Calculated properties

Q: What does r²SCAN give for neutral Pt on the Ir site (Pt_Ir) (5-fold site) in PtIr₃Zr₂Si₄ (space group P4̄m2) (30-atom supercell)?
A: The DOS within ~0.4 eV of EF is 0.347 states/eV per atom.